formula & case & method & remark & Φ$_{bare}$ [eV] \\
\hline
Ir(111) (clean surface) & ordered monolayer of the alkyne C20H38 (R-C≡CH → RCC* + ½ H2, R = octadecyl), packing density 4.49 molecules/nm², 2 per supercell & rev-vdW-DF2 & not checked against measurements & 5.79 \\
bare tetragonal W$_{2}$N(001), of the β-Mo$_{2}$N type & ordered monolayer of the thiol C18H38S (R-SH → RS* + ½ H2, R = octadecyl), packing density 5.46 molecules/nm², 1 per supercell & BEEF-vdW on rev-vdW-DF2 geometries & not checked against measurements & 4.18 \\
Ti(0001) (clean surface) & ordered monolayer of the thiol C10H5F17S (R-SH → RS* + ½ H2, R = 1H,1H,2H,2H-perfluorodecyl), packing density 2.69 molecules/nm², 1 per supercell & optB88-vdW on rev-vdW-DF2 geometries & not checked against measurements; r2SCAN+rVV10's magnetism here may be an artefact; noisy by about 0.05 eV & 4.58 \\
Al(111) (clean surface) & ordered monolayer of the sulfonic acid C8H18O3S (R-SO3H → RSO3* + ½ H2, R = octyl), packing density 4.84 molecules/nm², 1 per supercell & rev-vdW-DF2 & not checked against measurements & 4.32 \\
Pd(111) (clean surface) & ordered monolayer of the phosphonic acid C18H39O3P (R-PO(OH)2 → RPO3H* + ½ H2, R = octadecyl), packing density 4.36 molecules/nm², 2 per supercell & BEEF-vdW on rev-vdW-DF2 geometries & not checked against measurements; r2SCAN+rVV10's magnetism here may be an artefact & 5.47 \\
Ru(10-10) (clean surface) & ordered monolayer of the carboxylic acid C13H26O2 (R-COOH → RCOO* + ½ H2, R = dodecyl), packing density 3.49 molecules/nm², 2 per supercell & optB88-vdW on rev-vdW-DF2 geometries & not checked against measurements; noisy by about 0.05 eV & 5.04 \\
Nb(110) (clean surface) & ordered monolayer of the carboxylic acid C5H10O2 (R-COOH → RCOO* + ½ H2, R = butyl), packing density 3.72 molecules/nm², 2 per supercell & rev-vdW-DF2 & not checked against measurements & 4.68 \\
Ta(110) (clean surface) & ordered monolayer of the thiol C6HF5S (R-SH → RS* + ½ H2, R = pentafluorophenyl), packing density 3.26 molecules/nm², 2 per supercell & optB88-vdW on rev-vdW-DF2 geometries & not checked against measurements; noisy by about 0.05 eV & 4.99 \\
Cu(100) (clean surface) & ordered monolayer of the thiol C11H22S (R-SH → RS* + ½ H2, R = undec-10-enyl), packing density 5.26 molecules/nm², 2 per supercell & optB88-vdW on rev-vdW-DF2 geometries & not checked against measurements; noisy by about 0.05 eV & 4.85 \\
Re(0001) (clean surface) & ordered monolayer of the amine C8H19N (R-NH2 → RNH2*, R = octyl), packing density 4.36 molecules/nm², 2 per supercell & optB88-vdW on rev-vdW-DF2 geometries & not checked against measurements; noisy by about 0.05 eV & 5.26 \\
bare WC(0001), ending in W & ordered monolayer of the phosphonic acid C6H7O3P (R-PO(OH)2 → RPO3H* + ½ H2, R = phenyl), 3.9 molecules per nm², 2 per cell & optB88-vdW on rev-vdW-DF2 geometries & not checked against measurements; noisy by about 0.05 eV & 5.10 \\
Ni(111) (clean surface) & ordered monolayer of the carboxylic acid C11H5F17O2 (R-COOH → RCOO* + ½ H2, R = 1H,1H,2H,2H-perfluorodecyl), packing density 3.21 molecules/nm², 1 per supercell & optB88-vdW on rev-vdW-DF2 geometries & not checked against measurements; noisy by about 0.05 eV & 5.38 \\
bare β-Mo$_{2}$N(001) & ordered monolayer of the amine C4H11N (R-NH2 → RNH2*, R = butyl), packing density 5.54 molecules/nm², 1 per supercell & optB88-vdW on rev-vdW-DF2 geometries & not checked against measurements; r2SCAN+rVV10's magnetism here may be an artefact; noisy by about 0.05 eV & 4.15 \\
bare RuO$_{2}$(110) surface & ordered monolayer of the amine C8H19N (R-NH2 → RNH2*, R = octyl), packing density 5.1 molecules/nm², 2 per supercell & optB88-vdW on rev-vdW-DF2 geometries & not checked against measurements; r2SCAN+rVV10's magnetism here may be an artefact; noisy by about 0.05 eV & 5.75 \\
unpassivated θ-TaN(0001), Ta-terminated & ordered monolayer of the phosphonic acid C18H39O3P (R-PO(OH)2 → RPO3H* + ½ H2, R = octadecyl), packing density 3.36 molecules/nm², 1 per supercell & BEEF-vdW on rev-vdW-DF2 geometries & not checked against measurements & 5.25 \\
bare Rh(111) & ordered monolayer of the carboxylic acid C9H18O2 (R-COOH → RCOO* + ½ H2, R = octyl), 4.6 molecules per nm², 2 per cell & optB88-vdW on rev-vdW-DF2 geometries & not checked against measurements; noisy by about 0.05 eV & 5.46 \\
bare Pt(111) & ordered monolayer of the sulfonic acid C4H10O3S (R-SO3H → RSO3* + ½ H2, R = butyl), 5 molecules per nm², 1 per cell & r2SCAN+rVV10 on rev-vdW-DF2 geometries & not checked against measurements & 5.84 \\
bare CoSi2(111), ending in a Si-Co-Si trilayer & ordered monolayer of the carboxylic acid C5H10O2 (R-COOH → RCOO* + ½ H2, R = butyl), packing density 5.47 molecules/nm², 2 per supercell & r2SCAN+rVV10 on rev-vdW-DF2 geometries & not checked against measurements & 5.34 \\
bare RuAl(110) surface & ordered monolayer of the amine C12H27N (R-NH2 → RNH2*, R = dodecyl), packing density 3.19 molecules/nm², 2 per supercell & optB88-vdW on rev-vdW-DF2 geometries & not checked against measurements; r2SCAN+rVV10's magnetism here may be an artefact; noisy by about 0.05 eV & 4.92 \\
Au(111) (clean surface) & ordered monolayer of the amine C4H11N (R-NH2 → RNH2*, R = butyl), packing density 5.49 molecules/nm², 2 per supercell & rev-vdW-DF2 & not checked against measurements; without the herringbone reconstruction & 5.48 \\
bare TiC(100) surface & ordered monolayer of the carboxylic acid C5H10O2 (R-COOH → RCOO* + ½ H2, R = butyl), packing density 5.36 molecules/nm², 1 per supercell & optB88-vdW on rev-vdW-DF2 geometries & not checked against measurements; noisy by about 0.05 eV & 4.69 \\